r²SCAN predicts that a Pt₅SnP(100) slab [P4/mmm, tetragonal] (half a plane of Pt₂Sn termination above Pt₃P) has a work function of 4.68 eV.
r²SCAN predicts that the (100) surface of Pd3Bi2S2 [I213] (ending in Pd2Bi4 over PdS2) has a work function of 4.17 eV.
r2SCAN+rVV10 gives the (02-21) surface of Ag3VSe3S [R3m] (ending in V over S) a work function of 4.91 eV.
r²SCAN predicts that the (100) surface of MgPd4Cu3 [P4/mmm] (ending in Pd2Cu2 over MgPd2Cu) has a work function of 4.88 eV.
r²SCAN predicts that an YScCu₂As₄(100) slab [P4mm, tetragonal] (YCuAs₂ termination above ScCuAs₂) has a work function of 3.96 eV.
r²SCAN predicts that the (11-20) surface of YRu3B2 [P6/mmm] (ending in 2 Ru over YRuB2) has a work function of 4.00 eV.
r²SCAN gives a La₂Rh₃Ir(0001) slab [R3̄m, rhombohedral] (Ir termination above La) a work function of 3.12 eV.
r²SCAN predicts that a MnCoRhGa(100) slab [F4̄3m, cubic] (CoRh termination above MnGa) has a work function of 4.46 eV.
r²SCAN gives a ScMg₃Au₂(011) slab [Pmc2₁, orthorhombic] (Mg termination above Au) a work function of 3.63 eV.
In experiments on NiSi2 (Fm-3m), the work function is 5.03 eV. r²SCAN predicts that a NiSi₂(110) slab [Cmce, orthorhombic] (Si termination above Ni) has a work function of 4.87 eV.
r²SCAN gives the (110) surface of SrNi2Si2 [Cmcm] (ending in 2 Si over SrNi2) a work function of 4.40 eV.
r²SCAN gives a Ba₃Ga₃Si(011) slab [Imm2, orthorhombic] (Ba termination above Ga and Si) a work function of 2.42 eV.
r²SCAN predicts that a La₂RhAl₃(0001) slab [P6₃/mmc, hexagonal] (Rh termination above La) has a work function of 2.45 eV.
r²SCAN gives a ScB₂C₂(001) slab [Pbam, orthorhombic] (Sc termination above B₂C₂) a work function of 3.84 eV.
r²SCAN gives the (001) surface of rutile TaO2 [P42/mnm] (ending in TaO2 over TaO2) a work function of 3.24 eV.
r²SCAN gives a Sr₂Pb₂EuCu₃O₈(101) slab [P4/mmm, tetragonal] (half a plane of Eu termination above PbO) a work function of 3.62 eV.
r²SCAN predicts that the (110) surface of Ba3Bi4O12 [Im-3m] (ending in half a plane of O over O) has a work function of 5.62 eV.
r²SCAN predicts that a VRu₂Ir(11̄0) slab [P1, triclinic] (VRu₂Ir termination above VRu₂Ir) has a work function of 4.84 eV.
r²SCAN gives a Ba₂Fe₂N₃(110) slab [Cmce, orthorhombic] (half a plane of N termination above Ba) a work function of 2.41 eV.
r²SCAN gives a V₄GeC₂As(0001) slab [P6̄m2, hexagonal] (V termination above C, V and Ge) a work function of 4.66 eV.
Experiment gives Cu3Ge (ε1 (orthorhombic), Pmmn) a work function of 4.47 eV (film, epitaxial on c-plane sapphire, twinned, average over surface, KPFM). r²SCAN gives an epsilon1-Cu₃Ge(010) slab [Pmmn, orthorhombic] (half a plane of CuGe termination above 2 Cu) a work function of 4.54 eV.
r²SCAN predicts that the (100) surface of YCoC [P42/mmc] (ending in Co2C over Y2C) has a work function of 4.38 eV.
r²SCAN predicts that the (10-11) surface of Sc4AgGaAl2 [R-3m] (ending in half a plane of Al over Sc and Ag) has a work function of 3.49 eV.
r²SCAN gives the (100) surface of CaRhBN [P4/nmm] (ending in CaRhBN over CaRhBN) a work function of 3.72 eV.
r²SCAN gives a Ta₃GeN(001) slab [Cmcm, orthorhombic] (TaGe termination above Ta) a work function of 3.80 eV.
r²SCAN predicts that the (011) surface of Sc6Pd5Ge [Immm] (ending in Pd over Sc, Pd, Sc, Pd, Sc, Pd, Sc and Pd) has a work function of 3.59 eV.
r²SCAN gives a ZrMnRh₂(001) slab [P4/mmm, tetragonal] (half a plane of Rh termination above ZrMn) a work function of 4.10 eV.
r2SCAN+rVV10 gives a NdScSb(001) slab [I4/mmm, tetragonal] (Nd termination above Sb) a work function of 2.57 eV.
r2SCAN+rVV10 predicts that a TeSe(110) slab [I4/mmm, tetragonal] (TeSe termination above TeSe) has a work function of 4.85 eV.
r²SCAN gives the (10-10) surface of Ta7Nb2 [P-3m1] (ending in Ta2Nb over 3 Ta) a work function of 3.90 eV.
r²SCAN predicts that a Mn₂CoGa(101) slab [Imm2, orthorhombic] (Mn termination above Mn and Ga) has a work function of 3.72 eV.
r²SCAN gives a ThP₇(010) slab [P2₁2₁2₁, orthorhombic] (half a plane of P termination above P) a work function of 5.30 eV.